orthorhombic AIS by DFT (LDA) (remark: doubtful: it includes the strain energy of another functional's geometry) -> energy of formation -0.50 eV per atom
MoAlSi (space group P3212) by DFT (LDA) (remark: doubtful: it includes the strain energy of another functional's geometry) -> energy of formation -0.45 eV per atom
InGaSeTe (space group R3m), 2D form, 1 monolayer by DFT (LDA) (remark: doubtful: it includes the strain energy of another functional's geometry) -> energy of formation -0.28 eV per atom
1T-tin(IV) selenide (space group P-3m1), 2D form, 1 monolayer by PBE+D3(BJ) -> energy of formation -0.28 eV per atom
LaYZr2O7 (space group Imma) by LAK (remark: doubtful: it includes the strain energy of another functional's geometry) -> energy of formation -3.88 eV per atom
LaZn2InAs (space group P4/nmm) by DFT-PBE -> energy of formation -0.45 eV per atom
InAlO3 (space group R3c) by DFT (r2SCAN) (remark: doubtful: it includes the strain energy of another functional's geometry) -> energy of formation -2.56 eV per atom
TiNbO4 (space group Cmmm) by RPBE (remark: doubtful: it includes the strain energy of another functional's geometry) -> energy of formation -2.64 eV per atom